Computed values

[DFT (PBEsol)] AlBNP (space group Pmm2, no. 25): volume = 11 Å³/atom
[DFT (PBEsol)] Cd3ZnS4 (space group P-43m, no. 215), -0.5% biaxial strain in the (001) plane (remark: doubtful): mean electronic relative permittivity = 6.360